DFT results

1. In4TeSeS2, sheet, -2% uniaxial strain in its plane, at right angles to a shortest lattice vector: DFT (PBE) hole mass (harmonic mean over directions) 0.288 m_e, energy relative to the unstrained cell 2.478 meV/atom, uniaxial stress, positive in tension -0.939 N/m
2. M'-type YTaO₄: DFT (PBE) hole mass (harmonic mean over directions) 1.868 m_e
3. GeSi₃O₈ (C2/m, #12): DFT (PBE) hole mass (harmonic mean over directions) 1.270 m_e
4. Ba3CdTa2O9 (P-3m1), -0.75% biaxial strain in the (0001) plane: DFT (PBE) hole mass (harmonic mean over directions) 1.365 m_e, energy relative to the unstrained cell 1.428 meV/atom, mean in-plane stress, positive in tension -1.841 GPa
5. GaB₄N₅ (R3m, #160), +2% biaxial strain in the (10-10) plane: r2SCAN+rVV10 hole mass (harmonic mean over directions) 0.864 m_e
6. wurtzite AlN, +3% uniaxial strain along [11-20]: DFT (r2SCAN) hole mass (harmonic mean over directions) 0.675 m_e, energy relative to the unstrained cell 9.554 meV/atom, uniaxial stress, positive in tension 9.771 GPa
7. cubic MoF₆ (Im3̄m, #229): DFT (LDA) (remark: doubtful) hole mass (harmonic mean over directions) 6.853 m_e
8. yttrium scandium aluminum nitride (YSc₂Al₃N₆) (Amm2, #38): DFT (PBEsol) hole mass (harmonic mean over directions) 0.471 m_e